Mn<sub>7</sub>Pd<sub>9</sub> [#139]
functional: HISS
net magnetic moment: 0.29 μB/atom

FeRu4CoAl6 [Amm2]
functional: DFT-HSE06
remark: not the ground state
net magnetic moment: 0.31 μB/atom